* InAl3As4 (space group P-43m), interstitial Pt, an ordered alloy: hybrid DFT (HSE06) (remark: a lower state may be missing; spin-orbit coupling matters here, and is left out; less sure for a partly filled d or f shell; this method missed its lab check) transition level above valence band (+1/0) 0.41 eV, transition level below conduction band (+1/0) 1.74 eV